Hf on Si's site near the interface of Hf0.5Zr0.5O2/SiO2 on Si(001), in amorphous Hf<sub>0.5</sub>Zr<sub>0.5</sub>O<sub>2</sub>, 0.1 Å from the first SiO<sub>2</sub>/Hf<sub>0.5</sub>Zr<sub>0.5</sub>O<sub>2</sub> interface (interface 2), site coordinated by 4 O by HSE06 hybrid DFT (remark: one site in one model; this method missed its lab check) => Fermi contact coupling of 91Zr at the atom carrying the most spin, charge state -1 -27.6 MHz
monoclinic ZrO2 (space group P21/c), N on O's site next to Y on Zr's site, charge +3, spin 1/2, on the O site with 3 Zr at a mean 2.09 Å, about C1 symmetry, nucleus: Zr with 7 O at 2.02 to 2.35 Å, 3.15 Å from the atom with the most spin by DD-PBE0 on HSE06 geometries (remark: the isotropic part is numerically unsure by about 3 MHz; the isotropic part lacks core polarization) => isotropic ⁹¹Zr HFCC -14.4 MHz
bare (110) face of W, one impact of a neutral 50 eV Ar atom, approach at 55° from perpendicular, extrapolated incoming path passing two first-layer W atoms at 1.28 and 1.59 Å, target temperature 0 K by r2SCAN molecular dynamics (remark: not checked against measurements; one trajectory, not a mean) => final number of broken substrate bonds 0.00
reaction AlH3(N(CH3)3)* → AlH3* + N(CH3)3* on Al-terminated θ-CuAl2(001) precovered with 3.3 (Cp) per nm², in-plane cell area 1.83 nm² by r2SCAN+rVV10//rev-vdW-DF2 (remark: the same calculation in rev-vdW-DF2 missed its lab check on clean surfaces' barriers; the barrier may be far too high, as the path may not begin at the reactant's lowest pose; the saddle has no imaginary mode on a rigid slab; the surface itself rearranges; the layer rearranges into a higher form than its reference, and a lower one may exist; the search may have missed a lower arrangement of the layer; any barrier to entering the layer is left out) => E<sub>TS</sub> relative to the gas-phase reactant -0.29 eV
diffusion of the interstitial F in bulk C54 TiSi2 by r2SCAN meta-GGA (remark: this method missed its lab check; some host atoms leave their sites in the lowest form) => migration energy barrier 0.35 eV
cubic cobalt monosilicide (CoSi) (space group P2<sub>1</sub>3), B20 structure, relaxed shear on (001) along [010] by r2SCAN meta-GGA => minimum optical phonon frequency at Γ (15.8% shear strain, imaginary shown as negative) 4.37 THz
the reaction CH3N(CH)CHC(CH2)O* → CH3NCHC(CH2)O* + CH* on Ni/Si-terminated NiSi(010) (axes b < a < c) by harmonic transition-state theory on rev-vdW-DF2 (remark: this method missed its lab check on barriers) => log₁₀ of the forward rate constant k<sub>f</sub> (s⁻¹) at 200 °C 1.2, log₁₀ of the forward rate constant k<sub>f</sub> (s⁻¹) at 300 °C 3.2, log₁₀ of the forward rate constant k<sub>f</sub> (s⁻¹) at 400 °C 4.6, log10 k<sub>b</sub> (s⁻¹ per site, unit coverages) at 300 °C -3.6
aqueous conversion of [Ce(H2P2O7)(H2O)7]⁺ (capped square antiprismatic, doublet, ligand bound by 2 phosphoryl O, protonated at phosphoryl O ×2) to [Ce(H2P2O7)(H2O)6]⁺ (square antiprismatic, doublet, ligand bound by 2 phosphoryl O, protonated at phosphoryl O ×2), balanced by liquid water; ligand, in any protonation state: pyrophosphate by ωB97M-V/SMD//B3LYP-D4 with no outer waters (remark: not checked against measurements) => standard Gibbs energy difference (products − reactants) at 25 °C 3.6 kJ/mol
a-InGaZnO<sub>4</sub> cooled at a rate of 270 × 10¹² K/s, Ga atom (bonded to 4 O; 3.23 Å from the defect) at interstitial H (charge -1; as a hydroxyl; nearest metals Zn at 2.3 Å, Zn at 2.4 Å, In at 3.0 Å, Ga at 3.0 Å and In at 3.0 Å) by HSE06 on r2SCAN geometries (remark: such values missed their lab check; a learned potential made the glass; metals trap two of the electrons, and in HSE06 such forms are almost never as stable as charge +1) => nuclear quadrupole coupling constant C_Q of ⁷¹Ga -21.0 MHz
layered hexagonal (held flat) Al0.75Sc0.25N with Mg on 8.33% of the cation sites and Zr on 8.33% of the cation sites, stress-free, one quasi-random Al28Sc12Zr4Mg4N48 cell by r2SCAN+rVV10 => effective coordination number of magnesium 4.7, average length of bonds to Mg 2.120 Å, effective coordination number of nitrogen 4.5, average length of bonds to N 2.025 Å
Ta(110) (clean surface), N atom (bonded to H and 2 Si, and to Ta of the surface) of intact adsorbed SiMe3(NHSiMe3), at a coverage of 0.81/nm² by PBEsol ΔSCF on r2SCAN+rVV10 geometries (remark: not checked against measurements) => core-level N 1s binding-energy shift (relative to N bonded to H and 2 Si in gaseous SiMe3(NHSiMe3), after adding the adsorbate-free surface's work function) 0.61 eV
amorphous oxide with a metal composition of In:Ga:Zn = 2:1:3, O atom (bonded to 3 Zn; 3.56 Å from the defect) at interstitial H (charge +1; as a hydroxyl; nearest metals Zn at 2.2 Å, Zn at 2.4 Å, Zn at 2.4 Å, Zn at 2.5 Å and Zn at 3.2 Å) by r2SCAN meta-GGA (remark: such values missed their lab check; a learned potential made the glass; includes a lasting rearrangement of the glass) => ¹⁷O quadrupole coupling C_Q (eQV_zz/h) 4.66 MHz, EFG asymmetry parameter η 0.50
the gas-phase dissociative electron attachment e⁻ + Si(OMe)3(dmp) → Si(OMe)3 + dmp⁻, dmp: 3-dimethylaminopropyl by ωB97M-V//ωB97X-D3(BJ) (remark: not checked against measurements) => reaction threshold energy from thermochemistry at 0 K 4.10 eV
interstitial F in amorphous In-Ga-Zn-O with an In:Ga:Zn atomic ratio of 5:1:6, site where it relaxes to a fluoride ion in charge state -1, F coordinated to two Zn atoms at 1.95 and 1.97 Å, E<sub>F</sub> at the CBM, relative to ½F<sub>2</sub> by HISS (remark: a learned potential made the glass; not checked against measurements; one site in one model; includes a lasting rearrangement of the glass) => E<sub>f</sub> (q = -1) -3.29 eV
amorphous HfO2 with 6.7 F per nm², C atom (bonded to 3 C and Ru; one of 2 alike) of intact adsorbed Ru(EtCp)2, coverage 0.84 per nm² by PBEsol ΔSCF on r2SCAN+rVV10 geometries (remark: not checked against measurements; one small patch, and a learned potential made the glass; the surface is metastable, as it has a lower form) => core-level C 1s binding-energy shift (relative to C bonded to 3 C and Ru in gaseous Ru(EtCp)2) 0.20 eV
bare rutile SnO<sub>2</sub>(110), ordered monolayer of the carboxylic acid C12H24O3 (R-COOH → RCOO* + H*, R = 11-hydroxyundecyl, H* on a surface anion) by optB88-vdW on rev-vdW-DF2 geometries (remark: not checked against measurements; sensitive to the slab's thickness; a small difference, which magnifies errors; at one density or more, not every molecule is bonded to the surface; at one density or more, protons moved, so the layer isn't quite the equation's product) => ΔE<sub>rxn</sub> per additional molecule for a coverage change from 3.11 to 4.66 nm⁻² (exothermic if negative) -2.4 eV
alpha-quartz silica, (F<sub>O</sub>–V<sub>O</sub>) defect complex, spin-polarized, total moment 0 μB at charge state +1 and 1 μB at charge state 0 by r2SCAN meta-GGA (remark: one vibration describes it poorly; the carrier changes its orbital on the way; such barriers missed their lab check, and real ones can be far lower) => Marcus barrier for conduction-band electron capture by the +1 charge state 0.01 eV, classical activation energy for hole capture at charge 0, from the CC diagram 1.35 eV, Marcus barrier height for hole trapping at the defect with charge 0 0.41 eV
P_Si–H complex near the interface between SiO<sub>2</sub> and the polar faces of 4H-SiC, 5.8 Å from the SiO<sub>2</sub>/4H-SiC(0001) Si-face interface (interface 1), on the 4H-SiC side by HSE06 hybrid DFT (remark: one site in one model; this method missed its lab check) => isotropic hyperfine constant a<sub>iso</sub> for P-31 on the atom carrying the most spin, charge state +1 378.7 MHz
amorphous In-Ga-Zn oxide (In:Ga:Zn = 1:2:1), O atom (bonded to 1 In, 1 Ga and 1 Zn at 1.86 to 2.14 Å), defect-free, quenched sample 5 by LAK on r2SCAN geometries (remark: such values missed their lab check; a learned potential made the glass) => ¹⁷O quadrupole coupling C_Q (eQV_zz/h) 2.60 MHz
cubic diamond (carbon), Ir<sub>C</sub>, charge 0, spin 1/2, about C3v symmetry, nucleus: Ir with 12 C at 1.84 to 2.58 Å, part of the defect and with the most spin by DD-PBE0 on HSE06 geometries (remark: transition-metal guests' couplings missed their lab check; the orbital term is left out, and may be large; the isotropic part lacks core polarization) => anisotropic ¹⁹³Ir hyperfine constant b (A∥ = a + 2b) 51.4 MHz
CuAu-I ordered In<sub>0.5</sub>Ga<sub>0.5</sub>As, (Be<sub>Ga</sub>–H<sub>i</sub>) defect complex, In and Ga in alternate (001) planes (the real alloy is mostly random), charge 0, Cs symmetry, local vibrational mode: the 2nd highest of 6 by r2SCAN meta-GGA (remark: the cell may be too small) => change in harmonic wavenumber upon deuteration at the defect's H site -2.3 cm⁻¹, harmonic H/D frequency ratio with the defect's H replaced by D 1.004
hexagonal tantalum nitride (TaN) (space group P-62m), Ga<sub>N</sub> by RPBE on r2SCAN geometries (remark: not checked against measurements; may not be converged with the cell's size) => defect formation energy of dissolved Ga, chemical potentials set by bulk Ga and N<sub>2</sub> 7.09 eV
glassy La<sub>2</sub>O<sub>3</sub>, reaction La-O + NH3 → La-NH2 + H-O of one molecule with one La-O bond, mean value for 3 representative bonds by r2SCAN+rVV10 (remark: barely checked against measurements; a learned potential made the glass; probably about 0.2 eV too low, to judge by coupled cluster on molecules; the search is unsure in glasses with a metal; at some sites the attacked bond doesn't fully break; at some sites a higher saddle may lie on the way; at some sites it includes a lasting rearrangement of the glass) => E(TS) − E(free molecule) − E(empty glass) 0.97 eV
Si(100)-(2×1), with one OH and one H on each dimer, and every OH on the same side of the row, etch step (*Si)2(*SiH)Si(OH) + HBr(g) → (*Si)2SiBr(OH) + *SiH2 (HBr breaking the Si-Si dimer bond), 1.18 nm² cell by ωB97M-V//r2SCAN+rVV10 (remark: not checked against measurements; a proton is already shared or passed in the adsorbed state; the surface is metastable, as it has a lower form) => adsorption energy E<sub>ads</sub> prior to reaction, with negative values for exothermic adsorption -0.39 eV
the aqueous oxidation of the Ge-Ge bond of GeH(SiH3)2-GeH3 (a cluster model of SiGe) by peracetic acid, 3 further explicit waters, etchant at 1 mol/L, one-step oxidation by PBE0-D3(BJ)/SMD//B3LYP-D4 (remark: this method missed its lab check) => activation Gibbs energy ΔG‡ with respect to separated reactants, 2 Ge–O bonds forming as Ge–Ge and O–O bonds break, with H transfer, 25 °C 131.5 kJ/mol
the gas-phase oxidative addition IrCl(CO)3 + CH3OH → IrH(CH3O)Cl(CO)3 by transition-state theory with Eckart tunneling on r2SCAN-D4//ωB97X-D3(BJ) (remark: the same calculation in ωB97M-V missed its lab check on rates; may be far slower at low pressure) => decadic logarithm of the reaction rate constant in cm³ per molecule per second at 100 °C in the high-pressure limit -34.6, decadic logarithm of the reaction rate constant in cm³ per molecule per second at 200 °C in the high-pressure limit -30.3, decadic logarithm of the reaction rate constant in cm³ per molecule per second at 300 °C in the high-pressure limit -27.5, decadic logarithm of the reaction rate constant in cm³ per molecule per second at 400 °C in the high-pressure limit -25.4
rhombohedral germanium telluride (GeTe) (space group R3m), polar rhombohedral, pulled along [2-1-10], all other stress components relaxed to zero by r2SCAN meta-GGA (remark: not checked against measurements; in r2SCAN an instability sets in before the peak) => ε<sub>eng</sub> at peak tensile stress 20 %
zinc-blende boron nitride, (Be<sub>B</sub>–C<sub>N</sub>) defect complex, lowest formation energy configuration for each q by DD-r2SCAN (remark: the pair may not be bound; not checked against measurements) => (−/2−) defect level above the top of the valence band 3.73 eV, pressure coefficient of the energy separation from the VBM up to the (-1/-2) level 4 meV/GPa, rate of change with pressure of E<sub>C</sub> − E<sub>T</sub> for the (-1/-2) level 0 meV/GPa
wurtzite gallium nitride, (Cd<sub>Ga</sub>–Zn<sub>Ga</sub>) defect complex, N↑ − N↓ equivalent to 1 μB at q = -1 and 0 μB at q = -2, higher-lying local minimum at q = -2 by DD-r2SCAN (remark: the pair isn't bound at some charges) => (−/2−) defect level above the top of the valence band 1.53 eV, (−/2−) defect level below the bottom of the conduction band 2.16 eV
amorphous In-Zn-O with In:Zn = 1:1, Zn atom (bonded to 4 O; 3.93 Å from the defect) at interstitial H (charge +1; as a hydroxyl; nearest metals In at 2.4 Å, Zn at 2.4 Å, In at 2.7 Å, Zn at 2.7 Å and In at 2.7 Å) by r2SCAN meta-GGA (remark: such values missed their lab check; a learned potential made the glass) => QCC C_Q for Zn-67 27.7 MHz, EFG asymmetry parameter η 0.40
amorphous In-Ga oxide (In:Ga = 2:1), H atom (of a hydroxyl; nearest O at 0.971 and 2.02 Å; its O has In at 2.16 Å (which has 5 O), In at 2.21 Å (6 O)) at interstitial H (charge -1; as a hydroxyl; nearest metals In at 2.8 Å, In at 2.9 Å, Ga at 2.9 Å, In at 3.0 Å and In at 3.1 Å) by HSE06 on r2SCAN geometries (remark: such values missed their lab check, which had only other elements; a learned potential made the glass; metals trap two of the electrons, and in HSE06 such forms are almost never as stable as charge +1; includes a lasting rearrangement of the glass) => quadrupolar coupling C_Q(²H) 0.278 MHz, EFG asymmetry parameter η 0.04
elementary step IrO(CH<sub>2</sub>CHCHCH<sub>2</sub>)* + * → Ir(CH<sub>2</sub>CHCHCH<sub>2</sub>)* + O* on Ir(100) by r2SCAN+rVV10//rev-vdW-DF2 (remark: this method puts whole depositions too far uphill) => reaction energy relative to isolated adsorbed species, without coadsorbate interactions -0.21 eV